Computed values

formula	symmetry	system	method	remark	result
ScAl2	Fd-3m, No. 227	V_Sc	r2SCAN	this method missed its lab check on diffusion in compounds	effective defect formation energy in the stoichiometric compound at 300 °C 2.01 eV
2H-MoS2	P63/mmc, No. 194	H_i, 2H polytype, at the measured lattice, charge -1, Cs symmetry, local vibrational mode: the 3rd highest of 3, a bend or wag of H across its bond to S	HSE06	-	harmonic frequency 708 cm-1
non-crystalline In-Zn oxide of metal composition In:Zn = 1:1	-	O atom (bonded to 1 In and 3 Zn; 2.44 Å from the defect) at interstitial H (charge -1; as H on metal; nearest metals Zn at 1.7 Å, In at 1.8 Å, Zn at 2.7 Å, Zn at 2.8 Å and Zn at 2.8 Å)	r2SCAN	such values missed their lab check; a learned potential made the glass; usually not the lowest form at this charge	¹⁷O quadrupolar coupling constant C_Q -3.22 MHz; asymmetry ηQ of the quadrupole coupling tensor 0.69
AlP	F-43m	C on Al's site at the intrinsic stacking fault on (111), charge +1, relative to its site in the bulk on the polar fault's lower-energy side	r2SCAN (VASP)	not checked against measurements; uncertain by about 0.005 eV from the potential step across the fault	relative energy of the site with local hexagonal stacking 0.4 Å from the fault midplane on the cation-face side 0.052 eV; E_site (hexagonal stacking, 2.8 Å from the fault midplane toward the anion face) 0.124 eV; E_site at d = 3.6 Å from the fault center (cation-face side, cubic layer) -0.021 eV; segregation energy E_seg (negative if favorable) in locally cubic stacking, 5.9 Å from the fault center on the anion-face side 0.084 eV; E_site at d = 9.9 Å from the fault center (cation-face side, cubic layer) 0.000 eV